Simulation summary

Crystal; Space group; System; Method; Remark; Result
hexagonal Na₃Ba₃As₂Bi; P6̄2m; (101̄0)-oriented surface, 7.1 Å thick; DFT-r2SCAN; -; electron affinity χ 1.77 eV
trigonal Ga₄Al₄Te₃Se₅; P3m1; P dopant on a Se site (site 2 of 5), substituted fraction x = 1/20; rVV10; -; substitution energy 1.23 eV
tetragonal Ba₂Zn₄InGe₃; P4̄m2; Cd dopant on an In site, substituted fraction x = 1/4; DFT-PBEsol; -; substitution energy 0.31 eV
orthorhombic Hg₃SSe₂; Cmc2₁; -; SOGGA; -; bulk modulus 56 GPa
orthorhombic AgCu₅; Cmmm; (100)-oriented surface, 10.9 Å thick; BEEF-vdW; -; DOS within ~0.2 eV of EF 0.288 states/eV per atom
monoclinic SrLaCuTe₃; P2₁/m; (010)-oriented surface, 4.4 Å thick; DFT-r2SCAN; -; surface energy σ 0.43 J m-2
HfRh3Ge2; P63/mmc; Nb substituting for Hf, 1 in 6; DFT-r2SCAN; -; DOS within ~0.4 eV of EF 0.330 states/eV per atom
tetragonal Ti₅Pd₃; P4/mmm; neutral Pd monovacancy (site 2 of 2), 32-atom supercell; DFT (LDA); -; DOS within ~0.4 eV of EF 1.022 states/eV per atom
tetragonal TiTa₂Si₂; P4/mbm; -; BEEF-vdW; doubtful: it includes the strain energy of another functional's geometry; E_form -0.67 eV per atom
rhombohedral PdAl₄Si; R3̄m; -; DFT-r2SCAN; -; "cell parameter a 4.225 Å; lattice constant c 20.30 Å"
orthorhombic Ir₃Ni₅; Cmmm; neutral Ir monovacancy (next to 2 Ir and 10 Ni), 32-atom supercell; HSE12; -; DOS within ~0.4 eV of EF 0.689 states/eV per atom
rhombohedral Ba₃CaRh₈In₄; R3̄m; -; DFT-PBEsol; -; E_form -0.27 eV per atom
FeAuSb4; P2/m; (110) surface, 12.5 Å film; WC; doubtful: it includes the strain energy of another functional's geometry; surface energy σ 0.66 J m-2
monoclinic Nb₁₀C₇; C2/m; (010)-oriented surface, 15.5 Å thick; DFT-PBEsol; -; surface energy σ 2.94 J m-2
CdSiPAs; I212121; -; PET-OMat-S+D3(BJ) (machine-learned potential); -; mean atomic volume 22.3 Å^3/atom
orthorhombic HfCoGe; Pnma; (100)-oriented surface, 6.4 Å thick; DFT-r2SCAN; -; surface energy σ 2.27 J m-2
Ba3CaSr2Fe2O12; P-4; -; DFT-r2SCAN; -; E_form -2.28 eV per atom
ScInN2; P3m1; Y substituting for Sc (site 2 of 2), 1 in 8; N12-SX; -; "calculated maximum gap around the Fermi energy 2.288 eV; calculated ε(lowest unoccupied) − ε(highest occupied) 2.288 eV"
orthorhombic In₃Ga₃As₂Sb₄; Pmm2; Si dopant on a Ga site (site 1 of 3), substituted fraction x = 1/6; TPSS; doubtful: it includes the strain energy of another functional's geometry; substitution energy 1.10 eV
YRh2Sn; I4/mmm; (100) surface, 6.7 Å film; DFT-r2SCAN; -; surface energy σ 1.28 J m-2
orthorhombic InAl₄P₂As₃; Imm2; -; DFT-HSE06; -; me* 0.37 mₑ
D03 Fe₃Ga; Fm3̄m; vanadium dopant on a Ga site, substituted fraction x = 1/8; DFT-r2SCAN; doubtful; substitution energy -0.52 eV
rhombohedral Nb₄Rh; R3̄m; neutral C interstitial, 35-atom supercell; HSE12; -; DOS within ~0.4 eV of EF 0.559 states/eV per atom
orthorhombic Sc₅Bi; Cmmm; (100)-oriented surface, 4.5 Å thick; DFT-HSE06; -; work function 3.30 eV